First-principles data

Pb2WO5 (C2/m), temperature: 900, bands: hse06, carriers: electrons, doping: 19
functional: AMSET without the carriers' screening of phonons (r²SCAN's bands fitted to HSE06's, with spin-orbit coupling)
n-type carrier mobility at 900 K computed with AMSET: 1 cm2/V·s
AMSET-calculated n-type mobility at 900 K along the axis with the second-highest mobility: 1 cm2/V·s
ratio of POP to total scattering rate for electrons in the pristine crystal at T = 900 K: 95 %
Fröhlich scattering rate for electrons in the pristine material at 900 K: 1156.4 per ps
μn from AMSET at 900 K and 10¹⁹ electrons/cm³: 1 cm2/V·s
electrical conductivity σ calculated with AMSET for 10¹⁹ cm⁻³ electron doping at 900 K: 2 S/cm

Al2Zr2GeO6(BO3)2 (C2)
functional: DFT (r2SCAN)
formation energy from the elements: -2.95 eV atom⁻¹

tetragonal Nb4MoSiP2 (I4/mcm, #140)
functional: DFT (r2SCAN)
atomic volume: 15.1 Å^3/atom

hexagonal Nb2V3Si (P6_3/mmc, #194)
functional: DFT (r2SCAN)
D_calc: 6.93 g/cm³
decomposition energy ΔEd (compound minus competing phases): 30 meV/atom
cohesive energy per atom: 5.62 eV atom⁻¹
Fermi-level density of states: 0.82 per eV per atom

cubic lithium indium disulfide (LiInS2) (Fd-3m, #227)
functional: DFT (r2SCAN)
G: 38 GPa
tensile modulus: 93 GPa

monoclinic BaCaMgWN4 (P2_1/c, #14)
functional: DFT (r2SCAN)
formation energy from the elements: -1.12 eV atom⁻¹

tetragonal BeGa2Se4 (I-4, #82)
functional: r²SCAN+rVV10
computed minimum direct band gap: 2.37 eV

tetragonal ZnBeTe2 (P-4m2, #115), temperature: 300
functional: Boltzmann equation in r²SCAN+rVV10
average κ_lat (r2SCAN+vdW, 300 K): 21.4 W/mK
lowest directional κL at 300 K (r2SCAN, phonon BTE): 18.89 W/mK
κL anisotropy (max/min) at 300 K from the r²SCAN phonon BTE: 1.20
r2SCAN Boltzmann-equation mean phonon linewidth relative to frequency at 300 K: 0.51 %
wave-like tunneling fraction of the lattice thermal conductivity at 300 K from the Boltzmann transport equation with r2SCAN: 0.19 %

Ge(SO4)2 (C2/c)
functional: hybrid DFT (HSE06)
computed minimum direct band gap: 6.13 eV
computed Eg^SOC: 6.07 eV

rhombohedral Ga19Sb15P4 (R3, #146)
functional: DFT (r2SCAN)
G: 38 GPa
tensile modulus: 94 GPa

Be2Ge3O8 (Pmn21), (001) surface
functional: DFT (r2SCAN)
surface energy γ: 1.16 J m-2

tetragonal LiCuIn2Te4 (I-4, #82)
functional: hybrid DFT (HSE06)
computed minimum direct band gap: 1.52 eV

tetragonal Be2SiC2 (P-4m2, #115)
functional: DFT (r2SCAN)
magnetization M: 0.00 Bohr magnetons per atom

Heusler Ru2ZrSn
functional: DFT (r2SCAN)
atomic volume: 16.6 Å^3/atom

rock-salt LiCl (Fm-3m)
functional: DFT (r2SCAN)
magnetization M: 0.00 Bohr magnetons per atom

orthorhombic Pb3MoO6 (Cmc2_1, #36)
functional: hybrid DFT (HSE06)
atomic volume: 19.3 Å^3/atom

Hf2Zr2CuHg (P4/mmm)
functional: DFT (r2SCAN)
bulk modulus B: 113 GPa

WRe8Ir (Amm2)
functional: DFT (r2SCAN)
D_calc: 21.01 g/cm³
decomposition energy ΔEd (compound minus competing phases): 73 meV/atom
cohesive energy per atom: 7.58 eV atom⁻¹
Fermi-level density of states: 0.76 per eV per atom

tetragonal Li4RuSi (P4/nmm, #129)
functional: DFT (r2SCAN)
atomic volume: 15.5 Å^3/atom

Ni3Te4 (R-3m)
functional: r²SCAN+rVV10
D_calc: 7.79 g/cm³
decomposition energy ΔEd (compound minus competing phases): 43 meV/atom
cohesive energy per atom: 3.72 eV atom⁻¹
Fermi-level density of states: 0.48 per eV per atom

NaGdTi2O6 (Cmcm)
functional: r²SCAN, with HSE06's ε∞
highest Γ-point phonon frequency including LO–TO splitting: 832 cm-1

orthorhombic LiZnInAsP (Pmm2, #25)
functional: DFT (r2SCAN)
bulk modulus B: 64 GPa

La2Si7C5N4F2 (Cmc21)
functional: hybrid DFT (HSE06)
computed energy band gap: 2.90 eV

Lu3HfPt4Sn4 (I-42m), (001) surface
functional: DFT (r2SCAN)
surface energy γ: 1.47 J m-2